HSE predicts that a substitutional gold impurity at the gallium site in gallium monoarsenide (charge 0, spin 1, about C3v symmetry) (remark: the ground state is unsure; sensitive to the k-mesh) has a total arsenic spin population of 1.44 electrons, a total gold spin population of 0.33 electrons and a total gallium spin population of 0.23 electrons.